At the r2SCAN+rVV10 level, a c-BN(110)/α-CdP2(110) junction, fit 3 shows a work of separation per unit area of 0.467 J/m2, a minimum interfacial distance of 2.27 Å and an interface dipole Δ of 0.273 eV.
According to r2SCAN+rVV10 with HSE06 band edges, Fm-3m Pt(111) on I4/mmm Ca4Sb2O(001) (remark: this method failed a lab check: a barrier's change between two metals on one substrate) has a Schottky barrier Φn of 0.578 eV and a Schottky barrier Φp of 0.787 eV.
According to r2SCAN+rVV10 with HSE06 band edges, the L12 VIr3(110)/hexagonal AlN(11-20) contact (remark: this method failed a lab check: a barrier's change between two metals on one substrate) has a Schottky barrier Φn of 3.25 eV and a Schottky barrier Φp of 2.40 eV.
According to r2SCAN+rVV10 with HSE06 band edges, the orthorhombic V2B3(111)/monoclinic ZrO2(110) contact (remark: this method failed a lab check: a barrier's change between two metals on one substrate) has a Schottky barrier Φn of 1.65 eV and a Schottky barrier Φp of 3.56 eV.
At the r2SCAN+rVV10 with HSE06 band edges level, Ag(111) on LaScO3(100) shows a Schottky barrier Φn of 2.45 eV.
At the r2SCAN+rVV10 level, a fcc Ag(100)/monoclinic Ba2ZnO3(001) junction (remark: this method failed a lab check: work of separation) shows a work of separation per unit area of 0.808 J/m2.
At the r2SCAN+rVV10 with HSE06 band edges level, β-YSF(10-10) with a tetragonal AlInP2(100) [zincblende (110)] overlayer shows a band offset VBM(AlInP2) − VBM(YSF) of 0.922 eV and a band offset CBM(AlInP2) − CBM(YSF) of -0.425 eV.
According to r2SCAN+rVV10, an orthorhombic TiSi(110)/tetragonal Ba3SiO5(112) junction (remark: this method failed a lab check: work of separation) has a work of separation per unit area of 1.08 J/m2.
According to r2SCAN+rVV10, P6/mmm TaB2(10-11) on I41/amd Mo2N(100) has a work of separation per unit area of 3.11 J/m2, a minimum interfacial distance of 2.19 Å and a contact potential difference Φ(TaB2) − Φ(Mo2N) of 0.474 eV.
At the HSE06 + SOC level, the interface of SiGe (62.5% Ge) with SiGe (37.5% Ge) on a (001) Ge substrate shows a band offset CBM(Si0.625Ge0.375) − CBM(Si0.375Ge0.625) of -0.243 eV, a band offset VBM(Si0.375Ge0.625) − VBM(Si0.625Ge0.375) of 0.126 eV, a calculated band gap Eg of Si0.375Ge0.625 of 0.719 eV and a calculated band gap Eg of Si0.625Ge0.375 of 0.602 eV.
According to r2SCAN+rVV10 with HSE06 band edges, Im-3m Nb(110) on Pnnm OsP2(101) (remark: this method failed a lab check: a barrier's change between two metals on one substrate) has a Schottky barrier Φn of 0.570 eV and a Schottky barrier Φp of 0.807 eV.
At the r²SCAN level, the Be/Ge(110) contact shows an interface energy per unit area of 1.66 J/m2.